r²SCAN+rVV10 gives 5L-WS<sub>2</sub> in the AbA/BaB/AcA/BaB/AbA stacking configuration (atomic planes listed from the bottom, A/B/C for anions and a/b/c for cations) (remark: not checked against measurements) an electrostatic potential offset of layer 2 relative to layer 1 (averaged over each layer's atoms, layers labelled from the bottom) of 7.2 mV, a number of electrons transferred per unit area from layer 1 to layer 2 above it of -0.10 ×10¹² cm⁻², an electrostatic potential offset of layer 3 relative to layer 2 (averaged over each layer's atoms, layers labelled from the bottom) of -54.1 mV, a number of electrons transferred per unit area from layer 2 to layer 3 above it of 1.70 ×10¹² cm⁻², an electrostatic potential offset of layer 4 relative to layer 3 (averaged over each layer's atoms, layers labelled from the bottom) of 54.1 mV and a number of electrons transferred per unit area from layer 3 to layer 4 above it of -1.70 ×10¹² cm⁻².
rev-vdW-DF2 gives a 5-layer stack of WSe2 in AbA BaB AcA BaB AbA stacking (sites lettered from the bottom, anions in capitals) (remark: not checked against measurements) an electrostatic potential offset of layer 2 relative to layer 1 (averaged over each layer's atoms, layers labelled from the bottom) of 9.2 mV, an electrostatic potential offset of layer 3 relative to layer 2 (averaged over each layer's atoms, layers labelled from the bottom) of -50.4 mV, an electrostatic potential offset of layer 4 relative to layer 3 (averaged over each layer's atoms, layers labelled from the bottom) of 50.4 mV and an electrostatic potential offset of layer 5 relative to layer 4 (averaged over each layer's atoms, layers labelled from the bottom) of -9.2 mV.
rev-vdW-DF2 with spin-orbit coupling predicts that a 5-layer stack of MoS2 in AbA BcB AbA BaB CbC stacking (atomic planes listed from the bottom, A/B/C for anions and a/b/c for cations) (remark: not checked against measurements) has an electrostatic potential offset of layer 2 relative to layer 1 (averaged over each layer's atoms, layers labelled from the bottom) of -51.1 mV, an electrostatic potential offset of layer 3 relative to layer 2 (averaged over each layer's atoms, layers labelled from the bottom) of 59.9 mV, an electrostatic potential offset of layer 4 relative to layer 3 (averaged over each layer's atoms, layers labelled from the bottom) of 1.2 mV and an electrostatic potential offset of layer 5 relative to layer 4 (averaged over each layer's atoms, layers labelled from the bottom) of 52.9 mV.
HSE06 on r²SCAN+rVV10 geometries gives a 5-layer stack of BN in Ab Bc Cb Ba Ab stacking (atomic planes listed from the bottom, A/B/C for anions and a/b/c for cations) (remark: not checked against measurements) an electrostatic potential offset of layer 2 relative to layer 1 (averaged over each layer's atoms, layers labelled from the bottom) of 132.3 mV, an electrostatic potential offset of layer 3 relative to layer 2 (averaged over each layer's atoms, layers labelled from the bottom) of 5.2 mV, an electrostatic potential offset of layer 4 relative to layer 3 (averaged over each layer's atoms, layers labelled from the bottom) of 113.5 mV and an electrostatic potential offset of layer 5 relative to layer 4 (averaged over each layer's atoms, layers labelled from the bottom) of -18.9 mV.
optB86b-vdW predicts that MoSe<sub>2</sub> (4 layers, stacking AbA/BaB/AbA/BaB) (atomic planes listed from the bottom, A/B/C for anions and a/b/c for cations) (remark: not checked against measurements) has an electrostatic potential offset of layer 2 relative to layer 1 (averaged over each layer's atoms, layers labelled from the bottom) of 8.8 mV, an electrostatic potential offset of layer 3 relative to layer 2 (averaged over each layer's atoms, layers labelled from the bottom) of 0.0 mV and an electrostatic potential offset of layer 4 relative to layer 3 (averaged over each layer's atoms, layers labelled from the bottom) of -8.8 mV.